Computed values

Si-I, v(Si) defect, charge +1, spin 1/2, about D2d symmetry, nucleus: Si with 4 Si at 2.34 to 2.39 Å, 2.35 Å from the atom with the most spin, mean of 8 alike by r2SCAN on HSE06 geometries (remark: the ground state is unsure; may not be the lowest state of this charge; not fully relaxed; not the lowest state that a search found; the isotropic part lacks core polarization) → ²⁹Si a_iso -8.01 MHz, ²⁹Si anisotropic hyperfine parameter b (with A∥ = a + 2b) -2.61 MHz